Calculated properties

According to LDA, Cu_i^× in K2YSbS4 [#10] (32-atom host supercell) (remark: doubtful) has a total spin magnetic moment of the cell of 0.000 μB and a largest atomic spin magnetic moment of 0.000 μB.